Calculated properties

a 3-atom Fe cluster on bare Si(100), with buckled dimers (p(2×2)), unreacted with the surface
functional: DFT (PBEsol)
remark: the same calculation in r2SCAN+rVV10 missed its lab check; may include a change of the surface itself; an atom lies within the surface; the two forms lie at unlike depths, so it's no preference of shape; rests on an intact structure that is metastable against reacting with the surface; the flat form isn't level
energy of the heaped or upright form less the flat-lying form: 0.69 eV

4-atom Sb cluster on TiN(111) terminated by a complete F layer at the positions of the next N layer, unreacted with the surface
functional: RPBE
remark: the same calculation in r2SCAN+rVV10 missed its lab check; the flat form may be barely stable, or a saddle; an idealized termination
energy of the heaped or upright form less the flat-lying form: -1.71 eV

Ag_6 supported on the 0.5 ML (2×1) phase of O chemisorbed in the threefold hollows of W(110), unreacted with the surface
functional: DFT (PBEsol)
remark: the same calculation in r2SCAN+rVV10 missed its lab check; a larger cell may hold a lower, longer shape; the flat form isn't level
energy of the heaped or upright form less the flat-lying form: -0.05 eV

Sn_5 on clean RuO2(110), unreacted with the surface
functional: RPBE
remark: the same calculation in r2SCAN+rVV10 missed its lab check; the slab's magnetism may be an artefact
energy of the heaped or upright form less the flat-lying form: 1.08 eV

Nb_6/Ge(100)-p(2×2), clean, asymmetric dimers, unreacted with the surface
functional: rev-vdW-DF2
remark: the same calculation in r2SCAN+rVV10 missed its lab check; an atom lies within the surface; may include a change of the surface itself; a larger cell may hold a lower, longer shape; rests on an intact structure that is metastable against reacting with the surface; the flat form isn't level
energy of the heaped or upright form less the flat-lying form: -1.08 eV

Re_5 cluster supported on a MoSe2 monolayer, unreacted with the surface
functional: DFT (PBEsol)
remark: the same calculation in r2SCAN+rVV10 missed its lab check
energy of the heaped or upright form less the flat-lying form: -2.29 eV

Zn_2 on clean GaAs(110), unreacted with the surface
functional: DFT (PBEsol)
remark: the same calculation in r2SCAN+rVV10 missed its lab check
energy of the heaped or upright form less the flat-lying form: 0.39 eV

5-atom zinc cluster on the (0001) surface of titanium, unreacted with the surface
functional: RPBE
remark: the same calculation in r2SCAN+rVV10 missed its lab check; a larger cell may hold a lower, longer shape; the slab's magnetism may be an artefact; the heaped form may be barely stable, or a saddle
energy of the heaped or upright form less the flat-lying form: 0.95 eV

Bi_5 cluster supported on a MoTe2 monolayer, unreacted with the surface
functional: rev-vdW-DF2
remark: the same calculation in r2SCAN+rVV10 missed its lab check
energy of the heaped or upright form less the flat-lying form: -0.89 eV

a 6-atom Sb cluster on bare wurtzite ZnO(10-10), unreacted with the surface
functional: DFT (PBEsol)
remark: the same calculation in r2SCAN+rVV10 missed its lab check; a larger cell may hold a lower, longer shape; the flat form isn't level
energy of the heaped or upright form less the flat-lying form: -0.03 eV

Mn_4 on clean MgO(100), unreacted with the surface
functional: rev-vdW-DF2
remark: the same calculation in r2SCAN+rVV10 missed its lab check
energy of the heaped or upright form less the flat-lying form: -0.34 eV

Pt_6 on clean RuAl(110), unreacted with the surface
functional: r²SCAN+rVV10
remark: this method missed its lab check; a larger cell may hold a lower, longer shape; the program warned about an electronic state; the slab's magnetism may be an artefact
energy of the heaped or upright form less the flat-lying form: 1.20 eV